{"compound": "CeIr3Si2", "space_group": "P6/mmm", "method": "r²SCAN", "principal component of the electric field gradient at the iridium site [×10²¹ V/m²]": 9.92, "EFG asymmetry parameter η at the Ir site": 0.56, "Ir quadrupolar coupling constant CQ (absolute value) [MHz]": 196, "highest NQR transition frequency for Ir [MHz]": 103}
{"compound": "orthorhombic La3AuN", "space_group": "Cmcm", "method": "r²SCAN+rVV10", "principal component of the electric field gradient at the gold site [×10²¹ V/m²]": 21.9, "EFG asymmetry parameter η at the Au site": 0.36, "Au quadrupolar coupling constant CQ (absolute value) [MHz]": 290, "highest NQR transition frequency for Au [MHz]": 148}
{"compound": "tetragonal SrNiAuGa2", "space_group": "P4/nmm", "method": "r²SCAN", "principal component of the electric field gradient at the gold site [×10²¹ V/m²]": -4.19, "EFG asymmetry parameter η at the Au site": 0.00, "Au quadrupolar coupling constant CQ (absolute value) [MHz]": 55.4, "highest NQR transition frequency for Au [MHz]": 27.7}
{"compound": "Ca2PdAuAl4", "space_group": "Amm2", "method": "r²SCAN", "principal component of the electric field gradient at the gold site [×10²¹ V/m²]": -12.5, "EFG asymmetry parameter η at the Au site": 0.52}
{"compound": "tetragonal Cs2PdHg2H4", "space_group": "I4/mmm", "method": "r²SCAN", "principal component of the electric field gradient at the mercury site [×10²¹ V/m²]": -44.8, "EFG asymmetry parameter η at the Hg site": 0.00}
{"compound": "hexagonal K4Au6S5", "space_group": "P-62c", "method": "r²SCAN+rVV10", "principal component of the electric field gradient at the gold site [×10²¹ V/m²]": -50.0, "EFG asymmetry parameter η at the Au site": 0.23, "Au quadrupolar coupling constant CQ (absolute value) [MHz]": 661, "highest NQR transition frequency for Au [MHz]": 333}
{"compound": "orthorhombic Pd3PtGe2", "space_group": "Ibam", "method": "r²SCAN", "principal component of the electric field gradient at the platinum site [×10²¹ V/m²]": 12.1, "EFG asymmetry parameter η at the Pt site": 0.31}
{"compound": "orthorhombic La6Cu5Au", "space_group": "Immm", "method": "r²SCAN", "principal component of the electric field gradient at the gold site [×10²¹ V/m²]": 1.64, "EFG asymmetry parameter η at the Au site": 0.24, "Au quadrupolar coupling constant CQ (absolute value) [MHz]": 21.7, "highest NQR transition frequency for Au [MHz]": 11.0}
{"compound": "tetragonal BaAuAl2Ge", "space_group": "I4mm", "method": "r²SCAN", "principal component of the electric field gradient at the gold site [×10²¹ V/m²]": 4.52, "EFG asymmetry parameter η at the Au site": 0.00}
{"compound": "monoclinic Pt2Cu3Zn4", "space_group": "C2/m", "method": "r²SCAN", "principal component of the electric field gradient at the platinum site [×10²¹ V/m²]": 6.51, "EFG asymmetry parameter η at the Pt site": 0.54}
{"compound": "Pt6AgZn10", "space_group": "P-31m", "method": "r²SCAN", "principal component of the electric field gradient at the platinum site [×10²¹ V/m²]": -13.6, "EFG asymmetry parameter η at the Pt site": 0.01}
{"compound": "orthorhombic CaYPtAu", "space_group": "Amm2", "method": "r²SCAN", "principal component of the electric field gradient at the platinum site [×10²¹ V/m²]": 16.7, "EFG asymmetry parameter η at the Pt site": 0.26, "principal component of the electric field gradient at the gold site [×10²¹ V/m²]": 15.2, "EFG asymmetry parameter η at the Au site": 0.49, "Au quadrupolar coupling constant CQ (absolute value) [MHz]": 201, "highest NQR transition frequency for Au [MHz]": 105}
{"compound": "Ba4AgAuI2", "space_group": "P2/m", "method": "r²SCAN+rVV10", "principal component of the electric field gradient at the gold site [×10²¹ V/m²]": -4.79, "EFG asymmetry parameter η at the Au site": 0.25, "Au quadrupolar coupling constant CQ (absolute value) [MHz]": 63.3, "highest NQR transition frequency for Au [MHz]": 32.0}
{"compound": "tetragonal TaRu2Au", "space_group": "P4/mmm", "method": "r²SCAN", "principal component of the electric field gradient at the gold site [×10²¹ V/m²]": -0.58, "EFG asymmetry parameter η at the Au site": 0.00, "Au quadrupolar coupling constant CQ (absolute value) [MHz]": 7.67, "highest NQR transition frequency for Au [MHz]": 3.84}
{"compound": "YIrGe2", "space_group": "Immm", "method": "r²SCAN", "principal component of the electric field gradient at the iridium site [×10²¹ V/m²]": -15.4, "EFG asymmetry parameter η at the Ir site": 0.75, "Ir quadrupolar coupling constant CQ (absolute value) [MHz]": 305, "highest NQR transition frequency for Ir [MHz]": 166}
{"compound": "rhombohedral CoIr", "space_group": "R-3m", "method": "r²SCAN", "principal component of the electric field gradient at the iridium site [×10²¹ V/m²]": 9.69, "EFG asymmetry parameter η at the Ir site": 0.00}